Simulation summary

crystal; symmetry; system; functional; remark; result
Mo4S5Se2Te; -; 2D form; HSE06; -; "lattice constant a 3.228 Å; lattice constant b 11.13 Å; height between the outermost atoms 3.654 Å"
Nb2MoCo; Fm-3m; -; SevenNet-l3i5 (machine-learned potential); -; "longitudinal speed of sound in a polycrystal 4.865 km/s; transverse speed of sound in a polycrystal 1.409 km/s; elastic Debye temperature 191.2 K"
RaSnF6; R-3; neutral fluorine-site vacancy, 24-atom cell; EV93; -; "net spin moment of the cell 1.002 μB; largest spin moment on one atom 0.410 μB"
Ba2Hg; I4/mmm; gallium-for-mercury substitution, 1 in 9; r²SCAN; -; density of states within about 0.4 eV of the Fermi level 0.885 states/eV per atom
InGa2AlAs4; Pmm2; neutral arsenic-site vacancy (next to 2 Al and 2 In), 32-atom cell; HSE06; doubtful; "net spin moment of the cell 0.500 μB; largest spin moment on one atom 0.066 μB"
BaLa2Co; P-3m1; (11-20) slab, 8.1 Å film; mBEEF; doubtful: it includes the strain energy of another functional's geometry; surface energy 0.59 J/m2
Y2Al; Pnma; -; PET-OMat-S (machine-learned potential); -; volume 26.6 Å³/atom
NbWMo2; F-43m; (110) surface, 4.5 Å film; HISS; doubtful: it includes the strain energy of another functional's geometry; surface energy 3.32 J/m2
TiNbWAl; F-43m; -; PET-OMat-S (machine-learned potential); -; "shear modulus (Hill average) 48.53 GPa; Young's modulus (Hill average) 132.8 GPa; elastic constant C11 204.9 GPa; elastic constant C12 150.4 GPa; elastic constant C44 71.41 GPa; Poisson's ratio (Hill average) 0.369"
CuAuF5; C2/c; Cl substituting for F (next to 1 Au), 1 in 20; SevenNet-0+D3(BJ) (machine-learned potential); -; substitution energy 0.84 eV
Pd6Au5Ag; P2/m; (001) slab, 20.6 Å film; HSE12s; -; work function 5.32 eV
TiTa2NbC4; P4/mmm; -; HSE06; doubtful: it includes the strain energy of another functional's geometry; formation energy -0.83 eV/atom
ScInGa2N4; C2/m; (010) surface, 7.8 Å film; HSE03; -; calculated band gap 0.31 eV
PdPS (palladium phosphide sulfide); P213; neutral interstitial phosphorus, 24-atom cell; LDA; -; density of states within about 0.4 eV of the Fermi level 0.428 states/eV per atom
bixbyite indium sesquioxide; -; ruthenium-for-indium substitution (site 1 of 2), 1 in 16; PBEsol+DMFT; -; "largest lasting moment of a d shell in the paramagnet 0.959 μB; largest instantaneous moment of a d shell 1.368 μB"
Mg3Ga; R-3m; (0001) slab, 9.9 Å film; r²SCAN; -; surface energy 0.62 J/m2
Ti5Mo3Al4N4; P3m1; -; PET-OMat-S (machine-learned potential); -; "elastic constant C44 116.3 GPa; Poisson's ratio (Hill average) 0.238"
Pt; Fm-3m; Mg substituting for Pt, 1 in 27; r²SCAN; -; "lattice constant a 3.938 Å; mean distance from the doped site to its 12 nearest neighbours 2.756 Å; change in volume per atom -0.176 %"
Sr2MgS3; P-3m1; neutral copper interstitial, 24-atom cell, from the pure elements; PBEsol; -; formation energy 2.70 eV
Mg8Rh2Au; C2/m; (001) slab, 18.5 Å film; r²SCAN; -; work function 3.60 eV
Li2Ba2PSb; P-6m2; -; PET-OMat-S (machine-learned potential); -; lowest optical phonon at the zone centre (negative if imaginary) 58.69 cm⁻¹
SrTiSb2; R-3m; (11-20) slab, 4.1 Å film; HSE06; -; calculated smallest direct gap 1.424 eV
Mn3N2 (trimanganese dinitride); I4/mmm; sulfur-for-nitrogen substitution, 1 in 10; PBEsol; "not the ground state; doubtful"; "lattice constant a 2.818 Å; lattice constant c 12.15 Å; mean distance from the doped site to its 6 nearest neighbours 2.232 Å; change in volume per atom 4.266 %"
Cs2Cu2SSe; Amm2; (010) surface, 5.4 Å film; HSE12s; doubtful: it includes the strain energy of another functional's geometry; surface energy 0.16 J/m2
Y3AlO; Pm-3m; tantalum-for-yttrium substitution, 1 in 24; r²SCAN; -; density of states within about 0.4 eV of the Fermi level 0.553 states/eV per atom
Mg2TeO5; C2/c; neutral Te vacancy, 48-atom cell; revPBE0; -; "calculated widest gap near the Fermi level 2.850 eV; calculated gap between filled and empty levels 2.850 eV; net spin moment of the cell 6 μB; largest spin moment on one atom 1.159 μB"
CdHgZn6Se8; P-42m; -; HISS; -; "calculated widest gap near the Fermi level 2.300 eV; calculated gap between filled and empty levels 2.300 eV"
ScHf2Zn3; P4/mmm; -; PBEsol; -; density of states within about 0.4 eV of the Fermi level 0.686 states/eV per atom
L12 PdCu3; Pm-3m; lutetium-for-palladium substitution, 1 in 8; r²SCAN; -; substitution energy 0.36 eV
Sr3Ca2Sb3; P63/mcm; -; PBEsol; -; density of states within about 0.4 eV of the Fermi level 0.350 states/eV per atom
SrPb2O2Cl2; C2/m; -; rVV10; -; mean electron effective mass 0.56 m_e
TiNiCo2Al10; I4/mmm; -; HSE06; -; calculated band gap 0.00 eV